ZrO2:Ti (Pca2₁, Ti on 6.25% of cation sites), (001) film at +2% biaxial strain, one quasi-random Zr30Ti2O64 cell, uniform polarization reversal with oxygen crossing the cation planes, through Pbcm / HSE06 on r2SCAN+rVV10 geometries / calculated band gap (at the transition state) 4.45 eV
rutile TiO2 with 1 Dy for Ti and 1 interstitial H in 8 formula units, lowest arrangement found, stress-free, space group P1 / PBEsol (remark: not checked against measurements; 4f levels left out) / calculated band gap 2.27 eV
180° (010) wall between ferroelectric domains of Pca21 orthorhombic HfO2, with the tetragonal pattern kept and the polar layers shifted by half a cell, strained across the polar axis by -3% along a and 0% along b / HSE06 on r2SCAN+rVV10 geometries (remark: not checked against measurements) / calculated band gap (of a single domain, on the supercell's k-mesh) 6.07 eV / calculated band gap (with the walls, on the supercell's k-mesh) 6.01 eV / valence band edge relative to a single domain's 0.06 eV / conduction band edge relative to a single domain's -0.01 eV
perovskite SrTiO3 supercell of 8 formula units with 1 Ti replaced by Sc and another 1 by Ta, lowest arrangement found, stress-free, space group P1 / HSE06 on r2SCAN+rVV10 geometries (remark: not checked against measurements; functionals give different space groups) / calculated band gap 3.44 eV
a bilayer of MoSSe (S-Mo-Se from the bottom) on WSe2 in AbA BcB stacking, sites lettered from the bottom, anions in capitals, strained to a common lattice / optB86b-vdW (remark: not checked against measurements) / calculated band gap 0.74 eV
vacancy-compensated Sb-doped ZrO2 (monoclinic, P21/c) with 12.5% Sb on cation sites and 3.12% vacancies on O sites, stress-free, one quasi-random Zr28Sb4O62 cell / HSE06 on r2SCAN+rVV10 geometries (remark: not checked against measurements) / calculated band gap (counting any defect levels) 2.92 eV
wurtzite AlN alloyed with Lu at 8.33% of the cation sites, (0001) film at +1% biaxial strain, one quasi-random Al44Lu4N48 cell, lowest unconstrained path found for polarization reversal in 48 formula units / HSE06 on r2SCAN+rVV10 geometries / calculated band gap (at the transition state) 4.62 eV
tetragonal (P42/nmc) phase of HfO2 doped with La on 6.25% of cation sites, with 1.56% of the O sites vacant for charge compensation, clamped to the polar phase's (111) plane at 0% biaxial strain, in its own lowest orientation, one quasi-random Hf30La2O63 cell / HSE06 on r2SCAN+rVV10 geometries (remark: not checked against measurements; the tetragonal cell is distorted, and is tetragonal only on average) / calculated band gap (counting any defect levels) 5.80 eV
wurtzite Al0.75Sc0.25N alloyed with B at 8.33% of the cation sites, (0001) film at -1% biaxial strain, one quasi-random Al32Sc12B4N48 cell / HSE06 on r2SCAN+rVV10 geometries (remark: this method missed its lab check) / calculated band gap (counting any defect levels) 3.47 eV
Ca-substituted polar orthorhombic Hf0.5Zr0.5O2 with Ca on 3.12% of cation sites and 1.56% of the O sites vacant to compensate it, clamped to the polar phase's (111) plane at +3% biaxial strain, in its own lowest orientation, one quasi-random Zr16Hf15CaO63 cell / r2SCAN+rVV10 (remark: not checked against measurements) / calculated band gap (counting any defect levels) 4.03 eV
Ba-substituted polar orthorhombic ZrO2 with Ba on 3.12% of cation sites and 1.56% of the O sites vacant to compensate it, (001) film at -3% biaxial strain, one quasi-random Zr31BaO63 cell / r2SCAN+rVV10 (remark: not checked against measurements) / calculated band gap (counting any defect levels) 4.20 eV
ZB GaN containing 8.33% calcium and 8.33% zirconium (cation basis), stress-free, one quasi-random Ga40Ca4Zr4N48 cell / HSE06 on r2SCAN+rVV10 geometries (remark: this method missed its lab check) / calculated band gap (counting any defect levels) 2.66 eV
wurtzite Al0.75Sc0.25N alloyed with Y at 8.33% of the cation sites, (0001) film at -3% biaxial strain, one quasi-random Al32Sc12Y4N48 cell, lowest unconstrained path found for polarization reversal in 48 formula units / HSE06 on r2SCAN+rVV10 geometries / calculated band gap (at the transition state) 4.26 eV
Hf0.5Zr0.5O2:Ti (Pca2₁, Ti on 6.25% of cation sites), (111) film at -3% biaxial strain, one quasi-random Hf15Zr15Ti2O64 cell, uniform polarization reversal with the polar and spacer layers swapping roles / HSE06 on r2SCAN+rVV10 geometries / calculated band gap (at the transition state) 4.62 eV
wurtzite AlN with Ca on 16.7% of the cation sites and Hf on 16.7% of the cation sites, (0001) film at -2% biaxial strain, one quasi-random Al32Ca8Hf8N48 cell / HSE06 on r2SCAN+rVV10 geometries (remark: this method missed its lab check) / calculated band gap (counting any defect levels) 2.95 eV
ZrO2, tetragonal, S.G. P42/nmc, N on 3.12% of anion sites, compensating O vacancies on 1.56% of O sites, clamped to the polar phase's (001) plane at -2% biaxial strain, in its own lowest orientation, Zr32O61N2 cell / HSE06 on r2SCAN+rVV10 geometries (remark: not checked against measurements) / calculated band gap (counting any defect levels) 4.89 eV
polar orthorhombic (Pca21) ZrO2, (001) film at 0% biaxial strain, uniform polarization reversal through the tetragonal structure / HSE06 on r2SCAN+rVV10 geometries / calculated band gap (at the transition state) 5.87 eV
wurtzite ZnO with Be on 8.33% of the cation sites, stress-free, one quasi-random Zn44Be4O48 cell, uniform polarization reversal through the layered hexagonal structure / HSE06 on r2SCAN+rVV10 geometries / calculated band gap (at the transition state) 2.91 eV
4-layer MoSe2 nanosheet with AbA–BcB–CbC–AcA interlayer registry, sites lettered from the bottom, anions in capitals / HSE06 on r2SCAN+rVV10 geometries (remark: not checked against measurements) / calculated band gap 1.54 eV
polar o-phase of HfO2 (space group Pca2_1) doped with Mo at 6.25% of cation sites and charge-balanced by vacancies on 3.12% of cation sites, stress-free, one quasi-random Hf29Mo2O64 cell, uniform polarization reversal with the polar and spacer layers swapping roles / HSE06 on r2SCAN+rVV10 geometries (remark: another path to the same state is lower) / calculated band gap (at the transition state) 3.31 eV
vacancy-compensated Be-doped zinc-blende Al0.67Sc0.33N (6.25% of cation sites substituted, 2.08% of N sites vacant), stress-free, one quasi-random Al29Sc16Be3N47 cell / HSE06 on r2SCAN+rVV10 geometries (remark: this method missed its lab check) / calculated band gap (counting any defect levels) 2.40 eV
monoclinic (P21/c) ZrO2 with Se on 1.56% of the anion sites, stress-free, Zr32O63Se cell / HSE06 (remark: not checked against measurements) / calculated band gap (counting any defect levels) 3.87 eV
rocksalt (RS) Al0.67Sc0.33N supercell with substitutional doping of 2.08 Be per 100 cations and 2.08 O per 100 anions, stress-free, one quasi-random Al31Sc16BeN47O cell / HSE06 on r2SCAN+rVV10 geometries (remark: this method missed its lab check) / calculated band gap (counting any defect levels) 2.60 eV
wurtzite GaN alloyed with Sc at 25% of the cation sites, (0001) film at -1% biaxial strain, one quasi-random Ga36Sc12N48 cell, uniform polarization reversal through the layered hexagonal structure / HSE06 on r2SCAN+rVV10 geometries / calculated band gap (at the transition state) 3.35 eV
layered hexagonal (held flat) Zn0.67Mg0.33O with Ga on 12.5% of the cation sites and compensating vacancies on 6.25% of the cation sites, stress-free, one quasi-random Zn23Mg16Ga6O48 cell / PBEsol (remark: the same calculation in HSE06 missed its lab check) / calculated band gap (counting any defect levels) 1.20 eV
vacancy-compensated Sr-doped ZrO2 (monoclinic, P21/c) with 3.12% Sr on cation sites and 1.56% vacancies on O sites, stress-free, one quasi-random Zr31SrO63 cell / HSE06 on r2SCAN+rVV10 geometries (remark: not checked against measurements) / calculated band gap (counting any defect levels) 5.19 eV
scandium- and chlorine-doped TiO2 anatase (2 Sc in place of titanium and 2 Cl in place of oxygen in 8 formula units), lowest arrangement found, stress-free, space group P1 / HSE06 on r2SCAN+rVV10 geometries (remark: not checked against measurements) / calculated band gap 4.06 eV
wurtzite Al0.67Sc0.33N alloyed with La at 8.33% of the cation sites, (0001) film at +2% biaxial strain, one quasi-random Al28Sc16La4N48 cell, uniform polarization reversal through the layered hexagonal structure / HSE06 on r2SCAN+rVV10 geometries / calculated band gap (at the transition state) 2.14 eV
CdCl2-type NiCl2 in R-3m / optB88-vdW//rev-vdW-DF2 (remark: open d shells are described poorly without a U; on a k-mesh that can miss the band edges) / calculated band gap 1.19 eV; vs observed: band gap = 4.7 eV
centrosymmetric orthorhombic (Pbcn) HfO2 with Al dopants on 6.25% of the metal sites and dopant-compensating vacancies on 1.56% of the O sites, clamped to the polar phase's (001) plane at -3% biaxial strain, in its own lowest orientation, one quasi-random Hf30Al2O63 cell / r2SCAN (remark: not checked against measurements) / calculated band gap (counting any defect levels) 4.38 eV
AlN with dual cation substitution by Zn (4.17%) and V (2.08%) in the layered-hexagonal (h-BN-type) phase, layers held planar, stress-free, one quasi-random Al45Zn2VN48 cell / PBEsol (remark: the same calculation in HSE06 missed its lab check) / calculated band gap (counting any defect levels) 0.63 eV
V/N co-substituted polar orthorhombic Hf0.5Zr0.5O2, V at 6.25% of the cation sublattice and N at 3.12% of the anion sublattice, stress-free, one quasi-random Hf15Zr15V2O62N2 cell / HSE06 (remark: not checked against measurements) / calculated band gap (counting any defect levels) 3.91 eV